Simulation summary

compound; system; functional; remark; result
low-cristobalite SiO2(101) with 4.9 single silanol groups per square nanometre; reaction O-H* + Co(acac)3 → O-Co(acac)2* + Hacac (first ligand exchange), surface cell area 1.63 nm²; rev-vdW-DF2//r2SCAN+rVV10; "not checked against measurements; a structure isn't fully relaxed"; reaction energy at the most stable site found, from separated reactants to separated products 0.09 eV
(0001) surface of β-Si3N4 terminated by NH2 (6.0 nm⁻²) and NH (6.0 nm⁻²); etch step (*N)2(*NH)SiCl + HCl(g) + H2O(g) → (*N)(*NH)SiCl2 + *NH + H2O(g) (HCl breaking the Si-N back bond (to *N), with H2O as the proton's relay), 1.50 nm² supercell; rev-vdW-DF2//r2SCAN+rVV10; not checked against measurements; "energy of the separated products relative to the separated reactants 1.81 eV; reaction energy from separated reactants to separated products at the most favorable site found 0.75 eV; energy change on forming the adsorbed products from the separated reactants 1.35 eV"
the reaction SiH3N(CH3)2* → SiH2N(CH3)2* + H* on Ni/Si-terminated NiSi(010) (axes b < a < c); -; rev-vdW-DF2; not checked against measurements; reaction energy with each species adsorbed separately -0.72 eV
AlF2(a) → AlF(a) + F(a) on the Al-terminated (100) face of NiAl; -; r2SCAN+rVV10//rev-vdW-DF2; this method puts whole depositions too far uphill; reaction energy with each species adsorbed separately -0.34 eV